Crystal  Space group  Theory  Remark  Formation energy from the elements [eV/atom]
Zn2Cd2STe3  Cmm2  LDA  doubtful: it includes the strain energy of another functional's geometry  -0.41